Computed values

Compound & Space group & System & Functional & Remark & Result \\
\hline
MgZn₂P₂ (magnesium zinc phosphide) & P3̄m1 & - & TASK & - & hole mass (harmonic mean over directions) 0.357 m_e \\
Ti4Fe2PdPtSb4 & I-4 & - & DFT (r2SCAN) & doubtful & hole mass (harmonic mean over directions) 0.685 m_e \\
ordered Cd₀.₂₅Zn₀.₇₅O & I4̄2m & - & DFT (PBEsol) & doubtful: the gap is so narrow that the bands may be inverted & hole mass (harmonic mean over directions) 0.169 m_e \\
HfZr2S3Se3 & R3 & sheet, 1 layer & r²SCAN+D3(BJ) & - & hole mass (harmonic mean over directions) 0.229 m_e \\
Mg₂AgGaS₄ (magnesium silver gallium sulfide) & I4̄2m & - & DFT (LDA) & doubtful & hole mass (harmonic mean over directions) 0.726 m_e \\
ordered GaTe₀.₅Se₀.₅ & C2/m & isolated sheet, 2-layer slab & MS0 & - & hole mass (harmonic mean over directions) 1.997 m_e \\
SrS₂O & Aea2 & - & LAK & doubtful & hole mass (harmonic mean over directions) 1.095 m_e \\
ordered Hf₀.₇₅Ti₀.₂₅S₀.₇₅Se₁.₂₅ & Pm & isolated sheet, layer count 1 & rVV10 & doubtful: the gap is so narrow that the bands may be inverted & hole mass (harmonic mean over directions) 0.166 m_e \\
PbGe₄SeSTe₃ & Cm & - & DFT (PBEsol) & - & hole mass (harmonic mean over directions) 0.101 m_e; energy of mixing from PbGe4S2Te3 and PbGe4Se2Te3 in the Cm structure 1.750 meV/atom \\
ordered AgZn₂Al₀.₅Ga₀.₅Se₄ & Amm2 & - & optPBE-vdW & - & hole mass (harmonic mean over directions) 0.227 m_e; energy of mixing from AgZn2AlSe4 and AgZn2GaSe4 in the I-42m structure 0.132 meV/atom \\
ordered InCuHfSe₀.₅S₂.₅ & Pm & - & DFT (PBEsol) & doubtful: the gap is so narrow that the bands may be inverted & hole mass (harmonic mean over directions) 0.368 m_e \\
SbBO3 & P-1 & sheet, 1 layer & r²SCAN+D3(BJ) & - & hole mass (harmonic mean over directions) 0.870 m_e \\